compound; space group; case; method; remark; result
BaPbZr2O6; Pmm2, orthorhombic; point defect Al_{Pb}, 1 in every 4 substituted; LDA; doubtful; "net spin magnetisation per cell 0.004 μB; maximum atom-resolved spin moment 0.001 μB"
ordered Hf0.6Zr0.4N; C2/m, monoclinic; point defect V_{Zr}^0, 30-atom simulation cell, with respect to the elemental phases; r2SCAN; doubtful; defect formation energy 2.2 eV